First-principles data

formula; space group; system; functional; remark; mean magnitude of the group velocity on the Fermi surface [10⁵ m/s]
MoMnNi₂; P4/mmm, #123; -; PBE; "not the ground state; doubtful"; 3.132
In₂AuBi; F4̄3m, #216; with the lattice vectors of Li₂AuBi; r2SCAN; doubtful; 8.350
AgCuAl; P3m1, #156; strained +6.75% in shear between [11̄00] and [112̄0]; LDA; -; 9.209
AgGaOTe; R3m; on the lattice of AgGaOSe; PBEsol; doubtful; 6.520